We ran r²SCAN molecular dynamics on one impact of a neutral 5 eV Cl atom on NH2/NH-terminated amorphous Si3N4 after structural rearrangement (θ = 0° from the surface normal, impact parameter b = 1.12 Å (N, depth 4.2 Å) and 0.41 Å (Si, depth 5.2 Å), T_slab = 0 K, depth = 0 at the topmost host atom, negative above) (remark: one trajectory, not a mean; a learned potential made the glass) and found that its projectile kinetic energy at 1.3 fs is 5.55 eV, its projectile kinetic energy at 13.3 fs is 5.64 eV, its projectile kinetic energy at 25.3 fs is 5.58 eV, its projectile kinetic energy at 37.3 fs is 5.45 eV, its projectile kinetic energy at 49.3 fs is 5.47 eV and its projectile kinetic energy at 61.3 fs is 4.78 eV.